Sc₂InYN₄ (space group Cmmm) | r2SCAN | m_e*: 0.34 m_e
monoclinic HfO2 (space group P21/c), +2% uniaxial strain along [001] | PBEsol | minimum optical phonon frequency ω_min at the Γ point (imaginary modes negative): 105.3 1/cm | lattice thermal conductivity (κ_xx + κ_yy + κ_zz)/3 at 300 K: 11.59 W m⁻¹ K⁻¹ | directionally averaged lattice thermal conductivity at 300 K without isotope scattering: 11.63 W m⁻¹ K⁻¹; vs measured: unstrained HfO2 (monoclinic, P21/c): thermal conductivity 1.14 W/(m K)
TiVMoRu (space group F4̄3m), at the lattice parameters of TiVMoCo | LDA | density of states within about 0.2 eV of the Fermi energy: 0.681 states/eV per atom | avg. Fermi velocity v_F: 4.498 10⁵ m/s
B2AsSb (space group P-4m2), -1.5% uniaxial strain along [001] | PBEsol | theoretical lowest direct bandgap: 0.752 eV